Computed values

r2SCAN+rVV10 gives MoTaSSe3 in P3m1 a density of electronic states g(E) within roughly 0.2 eV on either side of the Fermi level of 0.408 states/eV per atom.

hybrid DFT (HSE06) predicts that NiCoIr2 in C2/m (uniaxial [100] strain of +1.5%) has a density of electronic states g(E) within roughly 0.2 eV on either side of the Fermi level of 0.415 states/eV per atom, a spin polarization around the Fermi energy of -23.54 %, a maximum local spin moment of 2.391 Bohr magnetons, an E(ε) − E(0) of 3.910 meV atom⁻¹ and a uniaxial stress σ (positive in tension) of 6.152 GPa.

DFT (r2SCAN) predicts that Al3BaSi in I4mm (at the lattice parameters of BaGa3Si) has a density of electronic states g(E) within roughly 0.2 eV on either side of the Fermi level of 0.244 states/eV per atom, an unscreened plasma energy averaged over polarisation directions of 4.392 eV, a bare in-plane plasma frequency ωp,ab of 5.109 eV, an intraband plasma energy for polarisation parallel to the c axis of 2.384 eV, a mean ρ0 × λ over crystal directions of 21.98 10⁻¹⁶ Ω m² and an in-plane ρλ product of 17.05 10⁻¹⁶ Ω m².

DFT-LDA predicts that AlTa8 in I4/mmm ((001) plane strained biaxially by +1%, remaining dimensions unchanged) has a density of electronic states g(E) within roughly 0.2 eV on either side of the Fermi level of 1.091 states/eV per atom.